| compound | symmetry | system | theory | remark | result |
|---|---|---|---|---|---|
| Cu in place of one Co atom 3.0 Å below the Co/Si-terminated CoSi(100) surface | - | - | r²SCAN+rVV10 on rescaled rev-vdW-DF2 geometries | the same calculation in rev-vdW-DF2 missed its lab check on pure metals; the slab may have a lower magnetic state; the clean slab may be magnetic | Cu-for-Co substitutional energy E_subst (reference states: pure solid Cu, pure ferromagnetic solid Co) 0.95 eV |
| monoclinic HfO2 | P21/c | substitutional manganese on the hafnium site, charge -2, spin 5/2, about C1 symmetry, nucleus: O with 2 Hf at 1.98 to 2.05 Å and 1 Mn at 2.11 Å, 2.11 Å from the atom with the most spin | hybrid DFT (HSE06) | the sign means little, as η is near 1 | ¹⁷O nuclear quadrupole coupling e²Qq/h 0.63 MHz; EFG asymmetry parameter η 0.92 |
| Si(100) 2×1 with both atoms of every dimer bearing one F | - | etch step (*Si)SiF3 + HF(g) → *SiH + SiF4(g) (HF breaking the last Si-Si back bond; once the site has reacted with 2 F2), periodic surface cell, 1.18 nm² in area | rev-vdW-DF2//r²SCAN+rVV10 | not checked against measurements | E_ads of the reactant prior to reaction (more negative = stronger binding) -0.20 eV; ΔE_r from isolated reactants to desorbed products -1.47 eV; ΔE from separated reactants to adsorbed products, prior to desorption -1.77 eV; E_des(product) 0.29 eV |
| gaseous MoCl(CO)3⁺ | - | triplet, cation of: tricarbonylchloromolybdenum | ωB97M-V//ωB97X-D3(BJ) | - | electronic energy of the singlet state with respect to the triplet state 0.22 eV; change in electronic energy from triplet to quintet 0.28 eV |
| gas-phase reaction NHCHCHNH → NHCHCN + H2 | - | - | ωB97M-V//PBE0-D3(BJ) | this method missed its lab check on main-group barriers | ΔH‡(298 K), single step 403.9 kJ/mol |
| Cu2 O1 | Pn-3m | substitutional boron on the oxygen site | G0W0 from r²SCAN + r²SCAN relaxation energies | spin-orbit coupling matters here, and is left out; the carriers probably lie mostly on the host's atoms; a doubtful quasiparticle; not converged with the cell's size; not checked against measurements | (0/-) thermodynamic transition level above the valence band edge 1.18 eV |
| Ru(0001) with a single adatom | - | reaction Ru(CO)2* → Ru(CO)2(g) at the added Ru atom (originally bonded to 3 Ru), periodic surface cell, 1.57 nm² in area | r²SCAN+rVV10 | not checked against measurements; a state may be metastable; its electronic state is in doubt | ΔE_des of the etch product 4.35 eV |
| the aqueous cleavage of the Si-N bond of Si(OH)3-NH2 (a cluster model of silicon nitride) by H3PO4 | - | 1 further explicit water, etchant at 1 mol/L, associative path | LC-ωPBE-D3(BJ)/SMD//B3LYP-D4 | this method missed its lab check; ωB97M-V's Si-N barriers are far below those from measured etch rates | largest free energy barrier at 25 °C measured from the reactants or any preceding minimum 29.8 kJ/mol; lg(k/s⁻¹) per bond from Eyring theory at 25 °C and c(etchant) = 1 mol/L 7.6 |
| 2D NbOBr2 (monolayer, NbOI2 prototype) | - | at -2% strain along the halogen-bridged axis with the other axis held, in a form with no polar shift, on the polar form's lattice | DFT (LDA) | not checked against measurements; it has no polar well | energy referenced to the polar configuration 0.01 meV per 8-atom cell |
| free-standing (10-11) film of 8 cation layers cut from hexagonal (P-3m1) La2O3 | - | indices defined for lattice constants 3.9, 3.9, 6.1 Å, nothing adsorbed | r²SCAN+rVV10 | not checked against measurements; the k-mesh can miss a band edge | electron affinity (EA) based on the bulk conduction band edge, averaged over the top and bottom surfaces -1.90 eV |
| one added water molecule (whole or as two hydroxyls) in amorphous InGaZnO4 | - | Fermi level at the conduction band minimum, against water vapour | hybrid DFT (HSE06) | a learned potential made the glass; not checked against measurements, and a related check on crystals missed; without dispersion | standard deviation over sites beside voids of the formation energy (charge 0, as two hydroxyls) 0.31 eV; standard deviation over sites beside voids of the formation energy (charge 0, as a whole molecule) 0.22 eV |
| the aqueous cleavage of the Si-Ge bond of Si(OSiH3)3-GeH3 (a cluster model of SiGe under its native oxide) by water | - | 3 further explicit waters, in pure water, associative path | ωB97M-V/C-PCM//B3LYP-D4 | this method missed its lab check | free energy of the pre-reaction complex with respect to the isolated reactants at 25 °C 34.5 kJ/mol; ΔG of TS1 for Si-O bond formation at 25 °C with respect to the separate reactants 58.1 kJ/mol; Gibbs energy change from the separated reactants to the first intermediate (adduct) at 25 °C 58.8 kJ/mol; ΔG(TS2, Si–Ge cleavage + H transfer) vs. separated reactants at 25 °C 100.1 kJ/mol; ΔG(separated reactants → Int2) at 25 °C, with the bond cleaved and a new substituent on the central atom 62.7 kJ/mol; ΔG of the product complex vs. separated reactants (25 °C) -79.5 kJ/mol |
| SiOCH modeled as methylated amorphous SiO2 with 2.8 Si-CH3 and 1.4 OH groups per nm², following O-H* + MoOF4 → O-MoOF3* + HF | - | reaction MoOF3* + H2 → MoHOF2* + HF, A = 1.45 nm², P = 10 Pa | transition-state theory on r²SCAN+rVV10 | not checked against measurements; one patch of a glass that a learned potential made; the reference surface relaxed to a lower form; the slab may have a lower form | Arrhenius activation energy of the surface reaction starting from the adsorbed state at 250 °C 1.49 eV; base-10 logarithm of the Arrhenius A factor for reaction from the adsorbed precursor state in s⁻¹ at 250 °C 11.3; log10 of the rate constant from the adsorbed state in s⁻¹ at 250 °C -3.1; log10(k_−1/s⁻¹) for the reverse step at 250 °C 6.0; −k_B d ln k_des/d(1/T) of the gaseous product at 250 °C 0.59 eV; base-10 logarithm of the Arrhenius A factor for release of the gaseous product from the surface, in s⁻¹, at 250 °C 15.7 |
| Al1 N1 Ti2 | P63/mmc | shear displacement of 1/3[11-20] across the (0001) slip plane, glide plane in the 2.24 Å interlayer gap | DFT (r2SCAN) | not checked against measurements | unstable stacking fault energy γ_usf with in-plane relaxation also allowed 964 mJ/m²; normalized displacement at the GSFE curve maximum, with sideways relaxation also allowed 0.37 |
| fragmentation of adsorbed SiF2CH3 into CH3 and SiF2 adspecies on Si-terminated TiSi2(111), Strukturbericht C54 | - | - | harmonic transition-state theory on RPBE//rev-vdW-DF2 | - | log10(k_1/s⁻¹), forward step, T = 200 °C 4.6; log10(k_1/s⁻¹), forward step, T = 300 °C 5.9; log10(k_1/s⁻¹), forward step, T = 400 °C 6.8; log10 of the site-normalized backward rate constant in s⁻¹ at unit coverages, 300 °C 9.5 |
| porous OSG low-k dielectric (SiCOH) with Si:CH3 = 3:2 (represented by Si27C18O45H54) | - | reaction Si-CH3 + H2 → Si-H + CH4 of one molecule with one Si-CH3 bond, scission of a representative 1.84 Å bond, with 3 O and 1 C around the attacked silicon and 3 H and 1 Si around the leaving carbon, whose other bonds lie 111°, 111° and 112° from it | PBE0-D3(BJ) on r²SCAN+rVV10 geometries | the same calculation in r2SCAN+rVV10 missed its lab check on reaction energies; the glass is a bond-switching model | E_products − E_reactants (free molecule and empty glass as reactants, byproduct removed to the gas phase) -0.04 eV |